DFT results

rev-vdW-DF2 run on NiAuSnSb, thin (11-20)-oriented layer, about 10 Å thick (on the ordered crystal's own axes) finished: density of states N(E) averaged over approximately EF ± 0.2 eV = 0.532 states/eV per atom
DFT-PBEsol run on Ta2Ru5As(100) slab in #55, 10.8 Å film finished: density of states N(E) averaged over approximately EF ± 0.2 eV = 0.697 states/eV per atom
DFT (r2SCAN) run on Rh2Ge, (100) film, about 11 Å thick, with Ir for the outermost Rh finished: density of states N(E) averaged over approximately EF ± 0.2 eV = 0.841 states/eV per atom
hybrid DFT (HSE06) run on SrZn2, thin (10-11)-oriented layer, about 14 Å thick, with Ca for the outermost Sr finished: density of states N(E) averaged over approximately EF ± 0.2 eV = 0.626 states/eV per atom
DFT-PBEsol run on W2Al5(100) slab in #127, 4.6 Å film finished: density of states N(E) averaged over approximately EF ± 0.2 eV = 0.716 states/eV per atom
DFT-PBEsol run on NiCu2(0001) slab in #164, 12.2 Å film finished: density of states N(E) averaged over approximately EF ± 0.2 eV = 0.611 states/eV per atom
HSE12s+SOC run on WIr2Al in #123 finished: density of states N(E) averaged over approximately EF ± 0.2 eV = 0.181 states/eV per atom, average electron speed at the Fermi level = 9.972 10⁵ m/s
WC run on AuAl(001) slab in #129, 21.0 Å film finished: density of states N(E) averaged over approximately EF ± 0.2 eV = 0.256 states/eV per atom
r2SCAN+D3(BJ) run on NbWS2Se2 in C2/m, sheet, 2 layers finished: density of states N(E) averaged over approximately EF ± 0.2 eV = 0.464 states/eV per atom
DFT (r2SCAN) run on ordered Ta0.8Nb0.2C in #87 finished: density of states N(E) averaged over approximately EF ± 0.2 eV = 0.310 states/eV per atom
DFT (r2SCAN) run on Cu2SiSe4 in #121 finished: density of states N(E) averaged over approximately EF ± 0.2 eV = 0.802 states/eV per atom
DFT (LDA) run on CaCuIn(10-10) slab in #189, 19.1 Å film (remark: doubtful) finished: density of states N(E) averaged over approximately EF ± 0.2 eV = 0.549 states/eV per atom
rev-vdW-DF2 run on La2AlSi(010) slab in #26, 12.1 Å film finished: density of states N(E) averaged over approximately EF ± 0.2 eV = 1.171 states/eV per atom
r2SCAN+D3(BJ) run on Ti3RuPd4 in #123 finished: density of states N(E) averaged over approximately EF ± 0.2 eV = 0.488 states/eV per atom
hybrid DFT (HSE06) run on SrLaCu2Sb2(11-20) slab in #164, 8.8 Å film finished: density of states N(E) averaged over approximately EF ± 0.2 eV = 0.243 states/eV per atom
DFT-PBEsol run on BaRhPt2Ga4(10-10) slab in #166, 4.9 Å film finished: density of states N(E) averaged over approximately EF ± 0.2 eV = 0.480 states/eV per atom
DFT-PBEsol run on Sr4ZnIn, thin (110)-oriented layer, about 8 Å thick, with Al for the outermost In finished: density of states N(E) averaged over approximately EF ± 0.2 eV = 0.864 states/eV per atom
DFT-PBEsol run on Heusler Co2MnGa(110) slab in #225, 6.0 Å film finished: density of states N(E) averaged over approximately EF ± 0.2 eV = 0.961 states/eV per atom, spin polarization P close to the Fermi level = 5.86 %, largest atomic spin magnetic moment = 3.201 μ_B
r2SCAN+D3(BJ) run on Hf2VSnSe8 in #10, freestanding sheet, 1 layer (remark: not the ground state) finished: density of states N(E) averaged over approximately EF ± 0.2 eV = 0.177 states/eV per atom, spin polarization P close to the Fermi level = 55.69 %
HSE12+SOC run on InAlPSb in P21/m finished: density of states N(E) averaged over approximately EF ± 0.2 eV = 0.229 states/eV per atom
DFT (r2SCAN) run on VFe2Pt2(001) slab in #12, 8.5 Å film (remark: doubtful) finished: density of states N(E) averaged over approximately EF ± 0.2 eV = 0.737 states/eV per atom, spin polarization P close to the Fermi level = -43.13 %, largest atomic spin magnetic moment = 3.104 μ_B
HISS run on Sc4Zr5(110) slab in #139, 20.2 Å film finished: density of states N(E) averaged over approximately EF ± 0.2 eV = 0.909 states/eV per atom
DFT-PBEsol run on MnAu2Ga(110) slab in #225, 6.7 Å film finished: density of states N(E) averaged over approximately EF ± 0.2 eV = 0.466 states/eV per atom, spin polarization P close to the Fermi level = -16.94 %, largest atomic spin magnetic moment = 4.117 μ_B
r2SCAN+rVV10 run on SrNiCu2 in R-3m finished: density of states N(E) averaged over approximately EF ± 0.2 eV = 0.466 states/eV per atom, average electron speed at the Fermi level = 5.179 10⁵ m/s